Computed values

* TiTaS2Te2 (C2/m): PBE+D3(BJ) mean spacing of the layers 6.434 Å
* MoSeTe (P21/m): PBE+D3(BJ) mean spacing of the layers 6.596 Å